Calculated properties

- Pb₆SeTe₅ (space group P3̄m1), (101̄0) face, film thickness 3.9 Å: HSE06@PBE calculated minimum direct band gap 0.908 eV